gas-phase ion-pair formation e⁻ + Al(vinyl)Cl → AlCl⁻ + C2H3⁺ + e⁻ by r2SCAN-D4//ωB97X-D3(BJ) (remark: not checked against measurements) -> 0 K thermochemical threshold energy 10.35 eV
gas-phase dissociative ionization e⁻ + PH(tBu) → PH⁺ + tBu + 2 e⁻ by CCSD(T)//ωB97X-D3(BJ) (remark: not checked against measurements) -> 0 K thermochemical threshold energy 12.73 eV